Calculated properties

ordered Si$_{0.5}$Ge$_{0.125}$Sn$_{0.375}$ in Amm2, no. 38 / r2SCAN / softest optical mode frequency at q = 0 (negative if unstable): 56.70 cm-1
ordered CaSe$_{0.8}$Te$_{0.2}$ in I4/m, no. 87, biaxially strained by -1% in the (001) plane / r2SCAN+D3(BJ)-ATM / softest optical mode frequency at q = 0 (negative if unstable): 78.45 cm-1 / average high-frequency dielectric constant: 5.342 / directionally averaged long-wavelength refractive index: 2.311 / optical birefringence (extraordinary minus ordinary): -0.008
ZnPb$_{2}$O$_{2}$Cl$_{2}$ in C2/m, no. 12 / rVV10 / theoretical bandgap energy: 2.39 eV
ordered ZrPtSe$_{3.5}$Te$_{0.5}$ in P3m1, no. 156, ε_[1-100] = +1%, uniaxial / r2SCAN+D3(BJ) / volume per atom: 24.0 Å³/atom
AuTaTiC in R3m, no. 160 / PBEsol (remark: doubtful) / phonon-limited in-plane resistivity ρ$_{ab}$ at 300 K: 45.71 μΩ·cm / c-axis resistivity due to electron-phonon scattering at 300 K: 95.82 μΩ·cm / λ: 0.230 / mean free path of electrons at 300 K: 8.835 nm
Cu$_{4}$PtTa in F-43m, no. 216 / PET-OMat-S (machine-learned potential) / formation enthalpy: -0.17 eV/atom
SrAgSi3 in I4mm, on the lattice of SrAgGe3 / optB88-vdW / density of electronic states g(E) within roughly 0.2 eV on either side of the Fermi level: 0.277 states/eV per atom
Ir$_{3}$Ru$_{2}$NiSc$_{6}$ in C2/m, no. 12, ε_[010] = +3%, uniaxial / vdW-DF2 / volume per atom: 17.8 Å³/atom
ZrHf$_{2}$S$_{5}$Se in Cm, no. 8 / r2SCAN+D3(BJ)-ATM (remark: doubtful) / electron band mass: 0.65 m0
Al$_{2}$Ga$_{3}$BAs$_{6}$ in P3m1, no. 156 / BEEF-vdW / formation enthalpy: -0.22 eV/atom
3R-silver indium oxide / LDA (remark: doubtful: it includes the strain energy of another functional's geometry) / formation enthalpy: -1.30 eV/atom
Rh$_{2}$FeHf$_{3}$ in P4/mmm, no. 123 / OFR2 / volume per atom: 16.3 Å³/atom
ordered CdAl$_{0.75}$Ga$_{0.25}$AsO in P1, no. 1 / PBEsol (remark: without LO-TO splitting) / highest Γ-point phonon frequency: 661 cm-1
Sn4SiGe5 in R3m, at 2 GPa / BEEF-vdW / volume per atom: 27.8 Å³/atom
RbF2 in I4/mmm / r2SCAN / lattice parameter a: 3.894 Å / lattice parameter c: 7.396 Å / mass density: 3.657 g/cc / nearest-neighbor distance averaged over all atoms: 2.217 Å / shortest Rb–neighbor distance in the first coordination shell: 2.714 Å / maximum first-shell Rb–neighbour separation r$_{max}$: 2.924 Å
CdPb$_{3}$Se$_{2}$Te$_{2}$ in R3m, no. 160 / PBEsol / bulk modulus B: 52 GPa
Li3GdAs2 in P-3m1 / r2SCAN+SOC / net magnetization: 1.16 μB/atom
VCu$_{2}$LiSe$_{4}$ in P-42m, no. 111 / r2SCAN / softest optical mode frequency at q = 0 (negative if unstable): 73.11 cm-1
InHgRbBr$_{6}$ in P312, no. 149, using the CsHgInBr$_{6}$ cell parameters / PBEsol (remark: doubtful: a control may not isolate what it is meant to, or may not be quite as described) / theoretical direct band gap: 2.184 eV
ordered Mg$_{0.4}$Cd$_{0.6}$Se in I-4m2, no. 119, +1% biaxial strain in (001), no Poisson relaxation / PBEsol (remark: doubtful) / average high-frequency dielectric constant: 6.340 / directionally averaged long-wavelength refractive index: 2.518
ZnAuHf$_{4}$ in Cmmm, no. 65 / r2SCAN (remark: without LO-TO splitting) / highest Γ-point phonon frequency: 165 cm-1
Cu$_{4}$PtLa in P-6m2, no. 187 / SCAN / volume per atom: 15.8 Å³/atom
chalcopyrite zinc silicon nitride / r2SCAN / softest optical mode frequency at q = 0 (negative if unstable): 185.1 cm-1 / direction-averaged lattice contribution to the thermal conductivity at 300 K: 52.16 W/mK / lattice contribution to the thermal conductivity normal to the c axis at 300 K: 50.98 W/mK / c-axis lattice thermal conductivity at 300 K: 54.53 W/mK / average lattice thermal conductivity of the isotopically pure crystal at 300 K: 54.82 W/mK
GaRuSr$_{2}$ in R3m, no. 160 / HSEsol / density of electronic states g(E) within roughly 0.2 eV on either side of the Fermi level: 0.599 states/eV per atom / average v$_{F}$: 4.979 10⁵ m/s
BiCa$_{2}$SbO$_{6}$ in R-3, no. 148 / GW (G0W0 from PBE) / theoretical bandgap energy: 3.88 eV
Ru$_{7}$Ti in Fm-3m, no. 225 / r2SCAN / formation enthalpy: -0.07 eV/atom
Sm$_{2}$BaO$_{3}$ in P-3m1, no. 164 / r2SCAN-L / density of electronic states g(E) within roughly 0.2 eV on either side of the Fermi level: 1.345 states/eV per atom / spin polarization P close to the Fermi level: 88.48 % / highest spin moment of any atom: 5.381 μ_B
ordered GaAs$_{0.25}$P$_{0.5}$Sb$_{0.25}$ in I-4, no. 82 / PBEsol+D3(BJ) / electron band mass: 0.08 m0
RbCdSbBr3Cl3 in P1 / HSE06 (remark: doubtful: it includes the strain energy of another functional's geometry) / mixing enthalpy with respect to P312 RbCdSbCl$_{6}$ and P312 RbCdSbBr$_{6}$: 0.467 meV/atom
SnCuSb$_{2}$ in Cmmm, no. 65 / PBEsol (remark: doubtful) / average v$_{F}$: 9.098 10⁵ m/s
InSeI in C2/m / LDA (remark: doubtful: it includes the strain energy of another functional's geometry) / formation enthalpy: -0.61 eV/atom
LiAuSrSi$_{2}$ in I-4m2, no. 119 / PET-OMAD-S (machine-learned potential) / isotropic shear modulus μ (Hill approximation): 47.49 GPa / isotropic Young's modulus in the Voigt–Reuss–Hill (VRH) scheme: 115.8 GPa / elastic constant C$_{11}$: 125.6 GPa / elastic constant C$_{12}$: 24.63 GPa / elastic constant C$_{13}$: 50.55 GPa / elastic constant C$_{33}$: 117.9 GPa